Calculations on Be on In's site in bixbyite In2O3 (Ia-3) (on the 24d site with 6 O neighbours at a mean 2.19 Å) with r²SCAN yield a net atomic charge of Be from Bader analysis, defect charge state +3 of 1.76 e, a net atomic charge of Be from Bader analysis, defect charge state +2 of 1.76 e, a net atomic charge of Be from Bader analysis, defect charge state +1 of 1.77 e and a net atomic charge of Be from Bader analysis, defect charge state -1 of 1.77 e. With r²SCAN+rVV10, we obtain for a Be substitutional on In in cubic indium monoarsenide (F-43m) a net atomic charge of Be from Bader analysis, defect charge state -1 of 1.57 e.